Computed values

Crystal; Space group; System; Theory; Result
orthorhombic In15GeN12As4; Fmm2, No. 42; -; r2SCAN; density of states within about 0.4 eV of the Fermi level 0.077 states/eV per atom
orthorhombic Cu2BiSbS2F4; Amm2, No. 38; -; HSE06; computed band gap 3.2 eV
monoclinic In2HfSiO7; Cm, No. 8; (010)-oriented surface, slab thickness = 8.8 Å; r2SCAN; computed band gap 3.2 eV
monoclinic PbSnTe2; C2/m, No. 12; -; MACE-MPA-0 (machine-learned potential); volume 34 Å³ per atom